Simulation summary

A Ga atom (neighbours O at 1.83, 1.83, 1.90 and 1.92 Å; nearest metal In at 3.22 Å; 2.23 Å from the defect) at interstitial H (charge +1; as a hydroxyl; nearest metals Ga at 2.2 Å, Ga at 2.5 Å, In at 2.7 Å, In at 2.8 Å and Ga at 2.8 Å) in In-Ga-O in the amorphous phase (In:Ga at. ratio 2:1) was studied in r2SCAN (remark: not checked against measurements; a learned potential made the glass; without the cell's charged background, about 0.2 eV higher per unit of positive charge; with the core hole its sign may differ), where its Ga 1s binding energy shift without final-state effects, relative to the Ga average in the defect-free film equals 0.26 eV and its initial-state gallium 1s core-electron binding energy minus that of the same atom without the defect equals 0.37 eV.

A Ga atom (bonded to 4 O; 3.55 Å from the defect) (the higher in shift of 2 such) at interstitial H (charge +1; as a hydroxyl; nearest metals Zn at 2.4 Å, Ga at 2.4 Å, Zn at 2.4 Å, Ga at 2.6 Å and Zn at 3.0 Å) in Ga-Zn-O in the amorphous phase (Ga:Zn at. ratio 1:1) was studied in r2SCAN (remark: not checked against measurements; a learned potential made the glass; without the cell's charged background, about 0.2 eV higher per unit of positive charge; with the core hole its sign may differ), where its Ga 1s binding energy shift without final-state effects, relative to the Ga average in the defect-free film equals 0.31 eV and its initial-state gallium 1s core-electron binding energy minus that of the same atom without the defect equals 0.15 eV.

Within r2SCAN, a Ga atom (neighbours O at 1.80, 1.89 and 1.90 Å; H at 1.60 Å; nearest metal Zn at 3.05 Å; 1.6 Å from the defect) at an O vacancy holding one H (charge -1; as H on metal; the missing O was bonded to 3 In and 1 Ga; nearest metals In at 2.0 Å, Ga at 2.1 Å, In at 2.2 Å, In at 2.2 Å and Zn at 3.3 Å) in amorphous mixed oxide of indium, gallium and zinc in the atomic proportions 3:1:2 (remark: not checked against measurements; a learned potential made the glass; it may ionize in a larger cell; metals trap two of the electrons, and in HSE06 such forms are almost never as stable as charge +1; without the cell's charged background, about 0.2 eV higher per unit of positive charge; with the core hole its sign may differ) is found to have a Ga 1s binding energy shift without final-state effects, relative to the Ga average in the defect-free film of 0.14 eV and an initial-state gallium 1s core-electron binding energy minus that of the same atom without the defect of 0.10 eV.

Within r2SCAN, a Ga atom (bonded to 4 O; 3.52 Å from the defect) at interstitial H (charge -1; as H on metal; nearest metals Zn at 1.8 Å, Zn at 1.8 Å, Zn at 2.5 Å, Zn at 2.7 Å and In at 3.0 Å) in amorphous In-Ga-Zn oxide (In:Ga:Zn = 1:1:2) (remark: not checked against measurements; a learned potential made the glass; usually not the lowest form at this charge; without the cell's charged background, about 0.2 eV higher per unit of positive charge; with the core hole its sign may differ) is found to have a Ga 1s binding energy shift without final-state effects, relative to the Ga average in the defect-free film of -0.18 eV and an initial-state gallium 1s core-electron binding energy minus that of the same atom without the defect of 0.01 eV.

Within r2SCAN, a Ga atom (bonded to 4 O; 3.59 Å from the defect) at an O vacancy holding two H (charge 0; as two H on metals; the missing O was bonded to 1 In, 1 Ga and 1 Zn; nearest metals Zn at 1.8 Å, Ga at 2.1 Å, In at 2.6 Å, Ga at 3.1 Å and Ga at 3.2 Å) in amorphous mixed oxide of indium, gallium and zinc in the atomic proportions 1:2:1 (remark: not checked against measurements; a learned potential made the glass; with the core hole its sign may differ) is found to have a Ga 1s binding energy shift without final-state effects, relative to the Ga average in the defect-free film of -0.10 eV and an initial-state gallium 1s core-electron binding energy minus that of the same atom without the defect of -0.03 eV.

A Ga atom (bonded to 4 O; 3.45 Å from the defect) at an O vacancy holding one H (charge +1; as H on metal; the missing O was bonded to 1 In, 1 Ga and 1 Zn; nearest metals In at 1.7 Å, Zn at 2.1 Å, Ga at 2.4 Å, In at 3.2 Å and In at 3.4 Å) in amorphous mixed oxide of indium, gallium and zinc in the atomic proportions 2:3:1 was studied in r2SCAN (remark: not checked against measurements; a learned potential made the glass; includes a lasting rearrangement of the glass; without the cell's charged background, about 0.2 eV higher per unit of positive charge; with the core hole its sign may differ), where its Ga 1s binding energy shift without final-state effects, relative to the Ga average in the defect-free film equals -0.17 eV and its initial-state gallium 1s core-electron binding energy minus that of the same atom without the defect equals -0.09 eV.

Within r2SCAN, a Ga atom (bonded to 4 O; 3.60 Å from the defect) at interstitial H (charge +1; as a hydroxyl; nearest metals Ga at 2.3 Å, In at 2.5 Å, In at 2.5 Å, Ga at 2.6 Å and Ga at 2.8 Å) in amorphous mixed oxide of indium, gallium and zinc in the atomic proportions 1:4:1 (remark: not checked against measurements; a learned potential made the glass; without the cell's charged background, about 0.2 eV higher per unit of positive charge; with the core hole its sign may differ) is found to have a Ga 1s binding energy shift without final-state effects, relative to the Ga average in the defect-free film of -0.08 eV and an initial-state gallium 1s core-electron binding energy minus that of the same atom without the defect of 0.04 eV.

Within r2SCAN, a Ga atom (bonded to 4 O; 3.79 Å from the defect) at an O vacancy (charge +2; the missing O was bonded to 3 Ga; nearest metals Ga at 1.8 Å, Ga at 1.9 Å, Ga at 3.3 Å, Ga at 3.5 Å and Ga at 3.6 Å) in In-Ga-O in the amorphous phase (In:Ga at. ratio 1:5) (remark: not checked against measurements; a learned potential made the glass; includes a lasting rearrangement of the glass; without the cell's charged background, about 0.2 eV higher per unit of positive charge; with the core hole its sign may differ) is found to have a Ga 1s binding energy shift without final-state effects, relative to the Ga average in the defect-free film of 0.39 eV and an initial-state gallium 1s core-electron binding energy minus that of the same atom without the defect of 0.14 eV.

A Ga atom (bonded to 4 O; 3.06 Å from the defect) at interstitial H (charge -1; as a hydroxyl; nearest metals Zn at 2.3 Å, Ga at 2.4 Å, Zn at 2.9 Å, Ga at 2.9 Å and Ga at 3.1 Å) in Ga-Zn-O in the amorphous phase (Ga:Zn at. ratio 2:1) was studied in r2SCAN (remark: not checked against measurements; a learned potential made the glass; metals trap two of the electrons; includes a lasting rearrangement of the glass; without the cell's charged background, about 0.2 eV higher per unit of positive charge; with the core hole its sign may differ), where its Ga 1s binding energy shift without final-state effects, relative to the Ga average in the defect-free film equals 0.32 eV and its initial-state gallium 1s core-electron binding energy minus that of the same atom without the defect equals -0.01 eV.

A Ga atom (bonded to 5 O; to 4 O without the defect; 3.67 Å from the defect) at an O vacancy (charge +2; the missing O was bonded to 2 Ga and 1 Zn; nearest metals Zn at 2.2 Å, Ga at 2.4 Å, Ga at 2.9 Å, Zn at 3.3 Å and Ga at 3.3 Å) in Ga-Zn-O in the amorphous phase (Ga:Zn at. ratio 5:1) was studied in r2SCAN (remark: not checked against measurements; a learned potential made the glass; includes a lasting rearrangement of the glass; without the cell's charged background, about 0.2 eV higher per unit of positive charge; with the core hole its sign may differ), where its Ga 1s binding energy shift without final-state effects, relative to the Ga average in the defect-free film equals 0.06 eV and its initial-state gallium 1s core-electron binding energy minus that of the same atom without the defect equals 0.30 eV.

A Ga atom (bonded to 4 O; 3.73 Å from the defect) at interstitial H (charge -1; as H on metal; nearest metals Ga at 1.6 Å, Ga at 2.0 Å, Ga at 2.9 Å, Ga at 3.0 Å and In at 3.1 Å) in In-Ga-O in the amorphous phase (In:Ga at. ratio 1:2) was studied in r2SCAN (remark: not checked against measurements; a learned potential made the glass; usually not the lowest form at this charge; without the cell's charged background, about 0.2 eV higher per unit of positive charge; with the core hole its sign may differ), where its Ga 1s binding energy shift without final-state effects, relative to the Ga average in the defect-free film equals -0.20 eV and its initial-state gallium 1s core-electron binding energy minus that of the same atom without the defect equals -0.19 eV.

Within r2SCAN, a Ga atom (bonded to 4 O; 3.72 Å from the defect) at interstitial H (charge -1; as H on metal; nearest metals In at 1.8 Å, In at 2.2 Å, Zn at 2.8 Å, In at 3.2 Å and Ga at 3.4 Å) in amorphous mixed oxide of indium, gallium and zinc in the atomic proportions 3:2:1 (remark: not checked against measurements; a learned potential made the glass; usually not the lowest form at this charge; without the cell's charged background, about 0.2 eV higher per unit of positive charge; with the core hole its sign may differ) is found to have a Ga 1s binding energy shift without final-state effects, relative to the Ga average in the defect-free film of -0.14 eV and an initial-state gallium 1s core-electron binding energy minus that of the same atom without the defect of 0.03 eV.

A Ga atom (bonded to 4 O and 1 H; to 4 O without the defect; 1.70 Å from the defect) at an O vacancy holding one H (charge +1; as H on metal; the missing O was bonded to 3 Ga; nearest metals Ga at 1.7 Å, Ga at 2.1 Å, Ga at 2.3 Å, Ga at 3.3 Å and Ga at 3.3 Å) in Ga₂O₃ (amorphous) was studied in r2SCAN (remark: not checked against measurements; a learned potential made the glass; without the cell's charged background, about 0.2 eV higher per unit of positive charge; with the core hole its sign may differ), where its Ga 1s binding energy shift without final-state effects, relative to the Ga average in the defect-free film equals 0.13 eV and its initial-state gallium 1s core-electron binding energy minus that of the same atom without the defect equals -0.13 eV.

A Ga atom (bonded to 4 O; 3.85 Å from the defect) at an O vacancy (charge 0; the missing O was bonded to 2 In and 1 Zn; nearest metals In at 2.0 Å, Zn at 2.3 Å, In at 2.6 Å, Zn at 2.6 Å and In at 3.0 Å) in amorphous In-Ga-Zn oxide (In:Ga:Zn = 2:1:3) was studied in r2SCAN (remark: not checked against measurements; a learned potential made the glass; it may ionize in a larger cell; with the core hole its sign may differ), where its Ga 1s binding energy shift without final-state effects, relative to the Ga average in the defect-free film equals -0.06 eV and its initial-state gallium 1s core-electron binding energy minus that of the same atom without the defect equals -0.10 eV.

A Ga atom (with a share of the trapped electrons; neighbours O at 1.87, 1.91 and 1.96 Å; nearest metal Zn at 2.48 Å; 4.16 Å from the defect) at interstitial H (charge -1; as a hydroxyl; nearest metals Zn at 2.4 Å, Zn at 2.5 Å, Zn at 2.5 Å, Zn at 2.6 Å and Ga at 2.8 Å) in Ga-Zn-O in the amorphous phase (Ga:Zn at. ratio 1:5) was studied in r2SCAN (remark: not checked against measurements; a learned potential made the glass; metals trap two of the electrons, and in HSE06 such forms are almost never as stable as charge +1; includes a lasting rearrangement of the glass; without the cell's charged background, about 0.2 eV higher per unit of positive charge; with the core hole its sign may differ), where its Ga 1s binding energy shift without final-state effects, relative to the Ga average in the defect-free film equals 0.19 eV and its initial-state gallium 1s core-electron binding energy minus that of the same atom without the defect equals 0.15 eV.

Within r2SCAN, a Ga atom (bonded to 4 O; 2.34 Å from the defect) at two interstitial H from a split H2 (charge 0; as one H on metal and a hydroxyl; the metals nearest to either H are Zn at 1.7 Å, Zn at 1.8 Å, Ga at 2.3 Å, Zn at 2.5 Å and In at 2.7 Å) in amorphous mixed oxide of indium, gallium and zinc in the atomic proportions 1:3:6 (remark: not checked against measurements; a learned potential made the glass; with the core hole its sign may differ) is found to have a Ga 1s binding energy shift without final-state effects, relative to the Ga average in the defect-free film of 0.47 eV and an initial-state gallium 1s core-electron binding energy minus that of the same atom without the defect of 0.45 eV.